[PBEsol on r2SCAN+rVV10 geometries] MFM capacitor at V = 0 (film: Pca21 Hf0.5Zr0.5O2 (111), both electrodes: Ru (0001)), thickness 6 cation planes, ordered alloy, hcp Ru electrodes strained onto the film, abrupt single-domain, P with respect to cubic fluorite, top interface with its first electrode layer replaced by W, P directed toward the top (remark: not checked against measurements; the film became distorted at an interface): n-type barrier-height shift at the top interface compared with the unmodified one = -0.68 eV